formula, symmetry, theory, result
strontium manganese silicide (SrMn2Si2), "I4/mmm, no. 139", r2SCAN meta-GGA, CIELAB lightness L* 77; CIELAB a* -6; b* (CIELAB color) 9; metric chroma C*ab 11
Sr2Ru2BP2, C2/m, r2SCAN meta-GGA, volume-normalized absorption cross section of a small nanosphere in water (400–700 nm) 15 μm²/μm³; volume-normalized absorption cross section of a small nanosphere in water (700–1350 nm) 8.8 μm²/μm³